GGA-PBE run on PtAu (P4/mmm), (110) in-plane biaxial strain of -0.5% finished: wavenumber of the lowest-lying optical phonon at the Brillouin zone centre (negative if imaginary) = 94.02 cm⁻¹
MACE-MPA-0 (machine-learned potential) run on Pb₃ZrTi₂S₉ (P3̄m1) finished: wavenumber of the lowest-lying optical phonon at the Brillouin zone centre (negative if imaginary) = -126.1 cm⁻¹
vdW-DF-cx run on InB₃Sb₄ (P4̄3m) finished: wavenumber of the lowest-lying optical phonon at the Brillouin zone centre (negative if imaginary) = 70.94 cm⁻¹
SevenNet-0 (machine-learned potential) run on Mo₂Te₃S, 2D form finished: wavenumber of the lowest-lying optical phonon at the Brillouin zone centre (negative if imaginary) = 51.15 cm⁻¹
SevenNet-l3i5 (machine-learned potential) run on Ru₂IrNiSi₈ (R3m) finished: wavenumber of the lowest-lying optical phonon at the Brillouin zone centre (negative if imaginary) = 51.10 cm⁻¹
GGA-PBE run on NbMo (Cmmm), P = 4 GPa finished: wavenumber of the lowest-lying optical phonon at the Brillouin zone centre (negative if imaginary) = 193.5 cm⁻¹
DFT-LDA run on InGaPSb (Pmm2) finished: wavenumber of the lowest-lying optical phonon at the Brillouin zone centre (negative if imaginary) = 51.48 cm⁻¹
DFT-LDA run on TaSe₂ (P6₃/mmc), same cell size and shape as TaS₂ finished: wavenumber of the lowest-lying optical phonon at the Brillouin zone centre (negative if imaginary) = 56.71 cm⁻¹
DFT-LDA run on Mg₂SSe (P3m1) finished: wavenumber of the lowest-lying optical phonon at the Brillouin zone centre (negative if imaginary) = 69.28 cm⁻¹
rVV10 run on YAlN₂ (P4/mmm) finished: wavenumber of the lowest-lying optical phonon at the Brillouin zone centre (negative if imaginary) = -315.5 cm⁻¹
PET-MAD-S 1.6 (machine-learned potential) run on K₂PdC₂ (P3̄m1) finished: wavenumber of the lowest-lying optical phonon at the Brillouin zone centre (negative if imaginary) = 66.07 cm⁻¹
MACE-MPA-0 (machine-learned potential) run on Ba2GaTaO6 (P4/mmm), +2.4% biaxial strain in the (100) plane, other dimensions held finished: wavenumber of the lowest-lying optical phonon at the Brillouin zone centre (negative if imaginary) = -124.5 cm⁻¹
PBE+D3(BJ) run on α-MgCl2 (R-3m), +1.2% biaxial strain in the (0001) plane finished: wavenumber of the lowest-lying optical phonon at the Brillouin zone centre (negative if imaginary) = 155.3 cm⁻¹
GGA-PBEsol run on GaAl2AsSb2 (Imm2) finished: wavenumber of the lowest-lying optical phonon at the Brillouin zone centre (negative if imaginary) = 60.92 cm⁻¹
GGA-PBEsol run on ZrSiO4 (F-43m) finished: wavenumber of the lowest-lying optical phonon at the Brillouin zone centre (negative if imaginary) = 48.67 cm⁻¹, mean electronic dielectric constant ε_∞ = 2.317; vs measured: ZrSiO4 (phase not stated): electronic permittivity = 3.8 (from refractive index squared)
SevenNet-l3i5 (machine-learned potential) run on NiCdZn₂O₄ (Cm) finished: wavenumber of the lowest-lying optical phonon at the Brillouin zone centre (negative if imaginary) = 58.05 cm⁻¹
MACE-MPA-0 (machine-learned potential) run on CsAu₃O₂ (P3̄m1) (remark: doubtful: it relaxed to a cell whose proportions differ from the given one's by over 8%) finished: wavenumber of the lowest-lying optical phonon at the Brillouin zone centre (negative if imaginary) = 21.61 cm⁻¹
GGA-PBEsol run on Ge₃SiO₈ (Cmmm), (001) in-plane biaxial strain of +3% finished: wavenumber of the lowest-lying optical phonon at the Brillouin zone centre (negative if imaginary) = 146.8 cm⁻¹, mean electronic dielectric constant ε_∞ = 4.219, n_∞ (orientational average) = 2.054
GGA-PBEsol run on Co₂PBr (P6̄m2), (0001) in-plane biaxial strain of -0.5% finished: wavenumber of the lowest-lying optical phonon at the Brillouin zone centre (negative if imaginary) = 56.18 cm⁻¹
GGA-PBE run on Al₂NP (P3m1) finished: wavenumber of the lowest-lying optical phonon at the Brillouin zone centre (negative if imaginary) = 147.9 cm⁻¹
PET-OMat-S (machine-learned potential) run on NbW₃C₂N₂ (Pmm2) finished: wavenumber of the lowest-lying optical phonon at the Brillouin zone centre (negative if imaginary) = 153.1 cm⁻¹
PET-OMat-S+D3(BJ) (machine-learned potential) run on Cd4SSe2Te (Pm) finished: wavenumber of the lowest-lying optical phonon at the Brillouin zone centre (negative if imaginary) = 26.00 cm⁻¹
MACE-MPA-0 (machine-learned potential) run on Ba₂PbSnO₆ (P4/mmm) finished: wavenumber of the lowest-lying optical phonon at the Brillouin zone centre (negative if imaginary) = 69.22 cm⁻¹
GFN1-xTB (tight binding) run on GaAl₂As₃ (I4̄m2), under uniaxial strain of +1% in the [001] direction finished: wavenumber of the lowest-lying optical phonon at the Brillouin zone centre (negative if imaginary) = 59.08 cm⁻¹